With DFT (r2SCAN), we obtain for a (110) slab of YTaIr2Sb2 (space group Pmn2_1) (12.0 Å thick film) a mean distance to the nearest neighbour of 2.619 Å, a distance between the film's outermost nuclei of 11.29 Å and a shortest distance between two atoms of 2.489 Å. Calculations on the (110) surface of Mg4RhNi (space group P4/mmm) (4.4 Å film) with DFT (r2SCAN) yield a mean distance to the nearest neighbour of 2.536 Å, a distance between the film's outermost nuclei of 2.475 Å and a shortest distance between two atoms of 2.459 Å. With DFT (r2SCAN), we obtain for a (10-10) slab of Sc3O (space group R-3c) (8.1 Å thick film) a mean distance to the nearest neighbour of 2.146 Å, a distance between the film's outermost nuclei of 6.800 Å and a shortest distance between two atoms of 2.021 Å. Calculations on a (010) slab of CaBi2O4 (space group Fdd2) (14.9 Å thick film) with DFT-PBEsol yield a mean distance to the nearest neighbour of 2.176 Å, a distance between the film's outermost nuclei of 12.99 Å and a shortest distance between two atoms of 2.103 Å.